C1 Mg2 N4 Ti1 (P6₃/mmc) / r2SCAN+rVV10 / volume: 9.9 Å³/atom